Simulation summary

crystal & space group & theory & remark & ΔH$_{mix}$ relative to CsPbInCl$_{6}$ (P312) and CsPbInBr$_{6}$ (P312) [meV atom⁻¹] \\
\hline
CsPbInBr5Cl & P1 & DFT-PBEsol & - & -0.318 \\
CsPbInBrCl$_{5}$ & #1 & WC & doubtful: it includes the strain energy of another functional's geometry & -1.645 \\